Calculated properties

hexagonal Au2Sr [P6/mmm, #191], -1.5% biaxial strain in the (0001) plane, other dimensions held; r²SCAN; density of electronic states g(E) within roughly 0.2 eV on either side of the Fermi level 0.308 states/eV per atom; average Fermi velocity 8.357 10⁵ m/s; strain energy E_s 7.777 meV per atom; mean biaxial stress (tension positive) -3.312 GPa
orthorhombic C3Si2Ti [Imm2, #44]; rev-vdW-DF2; density of electronic states g(E) within roughly 0.2 eV on either side of the Fermi level 0.432 states/eV per atom
rhombohedral strontium subnitride (Sr2N) [R-3m, #166], on the lattice of Ca2N; GGA-PBE; density of electronic states g(E) within roughly 0.2 eV on either side of the Fermi level 0.361 states/eV per atom; average Fermi velocity 4.161 10⁵ m/s
tetragonal Cd2Ge2Sr [I4/mmm, #139]; GGA-PBEsol; density of electronic states g(E) within roughly 0.2 eV on either side of the Fermi level 0.407 states/eV per atom
tetragonal BaO6Zr3 [P4/mmm, #123], on the lattice of BaTi3O6; GGA-PBEsol (remark: doubtful: the cells may be in different spin or electronic states, so their differences needn't come from the stated change); density of electronic states g(E) within roughly 0.2 eV on either side of the Fermi level 0.471 states/eV per atom
TaNbAsP [Imm2], +2% uniaxial strain along [100]; GGA-PBE (remark: doubtful); density of electronic states g(E) within roughly 0.2 eV on either side of the Fermi level 0.149 states/eV per atom
monoclinic GeSiSn2 [Cm, #8]; GGA-PBEsol; density of electronic states g(E) within roughly 0.2 eV on either side of the Fermi level 0.372 states/eV per atom; average Fermi velocity 9.321 10⁵ m/s
HfSn2Te8Zr, free-standing 2D crystal; GGA-PBE; density of electronic states g(E) within roughly 0.2 eV on either side of the Fermi level 0.312 states/eV per atom
tetragonal GePSbZn2 [P4mm, #99], at 3 GPa; GGA-PBE; density of electronic states g(E) within roughly 0.2 eV on either side of the Fermi level 0.337 states/eV per atom
orthorhombic AgBi2Cu2Ni3 [Pmm2, #25]; GGA-PBE; density of electronic states g(E) within roughly 0.2 eV on either side of the Fermi level 0.623 states/eV per atom
hexagonal niobium nitride (NbN) [P6_3mc, #186]; GGA-PBE; density of electronic states g(E) within roughly 0.2 eV on either side of the Fermi level 0.305 states/eV per atom; average Fermi velocity 3.350 10⁵ m/s
rock-salt silver(I) fluoride; GGA-PBEsol (remark: doubtful); density of electronic states g(E) within roughly 0.2 eV on either side of the Fermi level 0.240 states/eV per atom